Simulation summary

According to DFT-r2SCAN, the (11-20) facet of Mg3 Pd1 (P6₃/mmc) (9.2 Å thick layer) (remark: doubtful) has a density of states within about 0.2 eV of the Fermi level of 0.472 states/eV per atom.